SiC [P63mc], Ta on Si's site at the C core of the basal 90° Shockley partial, 4H polytype, Burgers vector 1/3⟨1-100⟩, line along ⟨11-20⟩, glide plane (0001), core structure: glide set, with the single-period reconstruction, one defect per 12.3 Å of line by HSE06 on r2SCAN geometries (remark: the same calculation in r2SCAN missed its lab check in Si) => binding energy to the dislocation (positive = attractive) at a Fermi level 0.51 eV above the VBM 1.37 eV, binding energy to the dislocation (positive = attractive) at a Fermi level 2.61 eV above the VBM 3.22 eV